Computed values

We ran LAK + Landauer transport on interstitial O at the Σ27 35.4° asymmetric GB (1 -4 1)/(-11 -4 5) in fcc Cu (site ranked 65 of 91 from the most stable by a learned potential, 1.23 solute atoms per nm²) (remark: the same calculation in r2SCAN missed its lab check on pure metals' clean boundaries) and found that its excess specific resistance relative to the clean boundary is 0.145 fΩ m², its areal resistance is 0.316 fΩ m², its ⟨R⟩, average electron reflection probability is 26.3 % and its ballistic Landauer conductance per unit area is 0.8318 ×10¹⁵ S/m².
When Al at a (11-21)[1-100] STGB in hcp Ru (substituting for Ru, 1.19 solute atoms per nm²) is calculated with PBEsol + Landauer transport (remark: the same calculation in r2SCAN missed its lab check on pure metals' clean boundaries; may not be converged), the excess specific resistance relative to the clean boundary is 0.093 fΩ m², the areal resistance is 0.490 fΩ m², the ⟨R⟩, average electron reflection probability is 43.3 % and the ballistic Landauer conductance per unit area is 0.8841 ×10¹⁵ S/m².
When Co substituting for Si at the (110) twin boundary in MnP-type NiSi (2.94 solute atoms per nm²) is calculated with PBEsol + Landauer transport (remark: the same calculation in r2SCAN missed its lab check on pure metals' clean boundaries; what a magnetic solute adds depends strongly on the functional; may not be converged), the excess specific resistance relative to the clean boundary is 0.45 fΩ m², the areal resistance is 1.60 fΩ m², the ⟨R⟩, average electron reflection probability is 49.6 % and the ballistic Landauer conductance per unit area is 0.3105 ×10¹⁵ S/m².
We ran r²SCAN + Landauer transport on substitutional Mn on Al sites at the Σ3 (112)[1-10] STGB in CsCl-structured NiAl (4.98 solute atoms per nm²) (remark: this method missed its lab check on pure metals' clean boundaries; what a magnetic solute adds depends strongly on the functional; may not be converged) and found that its excess specific resistance relative to the clean boundary is 0.155 fΩ m², its areal resistance is 0.445 fΩ m², its ⟨R⟩, average electron reflection probability is 31.8 % and its ballistic Landauer conductance per unit area is 0.7138 ×10¹⁵ S/m².
We ran PBEsol + Landauer transport on sulfur replacing ruthenium at a Σ5 (310)[001] symmetrical tilt boundary in CsCl-structured RuAl (1.18 solute atoms per nm²) (remark: the same calculation in r2SCAN missed its lab check on pure metals' clean boundaries; may not be converged) and found that its excess specific resistance relative to the clean boundary is -0.25 fΩ m², its areal resistance is 2.00 fΩ m², its ⟨R⟩, average electron reflection probability is 72.4 % and its ballistic Landauer conductance per unit area is 0.3622 ×10¹⁵ S/m².
When interstitial O at the Σ27 35.4° asymmetric GB (1 -4 1)/(-11 -4 5) in fcc Rh (site ranked 132 of 146 from the most stable by a learned potential, 1.09 solute atoms per nm²) is calculated with LAK + Landauer transport (remark: the same calculation in r2SCAN missed its lab check on pure metals' clean boundaries), the excess specific resistance relative to the clean boundary is 0.053 fΩ m², the areal resistance is 0.485 fΩ m², the mean electron reflectance with the (1 -4 1) grain as the incident side is 53.8 %, the mean electron reflectance with the (-11 -4 5) grain as the incident side is 53.3 % and the ballistic Landauer conductance per unit area is 1.104 ×10¹⁵ S/m².
We ran PBEsol + Landauer transport on carbon interstitial impurity at the Σ75 asymmetric boundary in bcc tungsten ((3 -4 0)/(2 -11 10), 52.2° misorientation) (site ranked 122 of 135 from the most stable by a learned potential, 0.66 solute atoms per nm²) (remark: the same calculation in r2SCAN missed its lab check on pure metals' clean boundaries) and found that its excess specific resistance relative to the clean boundary is 0.020 fΩ m², its areal resistance is 1.50 fΩ m², its mean electron reflectance with the (3 -4 0) grain as the incident side is 56.9 %, its mean electron reflectance with the (2 -11 10) grain as the incident side is 57.5 % and its ballistic Landauer conductance per unit area is 0.3823 ×10¹⁵ S/m².
When the Mn-substituted (112)[1-10] STGB (Mo site) of C11b MoSi2 (1.22 solute atoms per nm²) is calculated with r²SCAN + Landauer transport (remark: this method missed its lab check on pure metals' clean boundaries; the functionals differ widely on the added resistance; what a magnetic solute adds depends strongly on the functional; the functionals differ on the solute's moment; may not be converged; sensitive to the cell, as the crystal has few channels), the excess specific resistance relative to the clean boundary is 3 fΩ m², the areal resistance is 17.8 fΩ m², the ⟨R⟩, average electron reflection probability is 69.8 % and the ballistic Landauer conductance per unit area is 0.03918 ×10¹⁵ S/m².